DFT results

hydroxylated α-Al2O3(0001), with 15.3 bridging OH per nm², reaction O-Al(OiPr)2* + H2O → O-Al(OH)(OiPr)* + iPrOH (co-reactant's ligand exchange; following O-H* + Al(OiPr)3 → O-Al(OiPr)2* + iPrOH; the grafted Al is bonded to one O and two OH of the surface), 1.37 nm² cell by r²SCAN+rVV10 → H-O distance at the transition state (a bond that the reaction forms) 1.16 Å, Al-O distance at the transition state (a bond that the reaction forms) 1.93 Å, O-H distance at the transition state (a bond that the reaction breaks) 1.27 Å, Al-O distance at the transition state (a bond that the reaction breaks) 2.05 Å, lower bound on the transition state's imaginary frequency 604 cm-1
Si(100)-(2×1) with a monolayer of hydrogen (one H on every dimerized Si), reaction Si-H* + Ta(OEt)5 → Si-Ta(OEt)4* + EtOH (ligand exchange on a hydrogen-ended surface), 1.18 nm² cell by r²SCAN+rVV10 (remark: crowded by its periodic images) → H-O distance at the transition state (a bond that the reaction forms) 1.21 Å, Ta-Si distance at the transition state (a bond that the reaction forms) 3.47 Å, Si-H distance at the transition state (a bond that the reaction breaks) 1.88 Å, Ta-O distance at the transition state (a bond that the reaction breaks) 2.12 Å, lower bound on the transition state's imaginary frequency 929 cm-1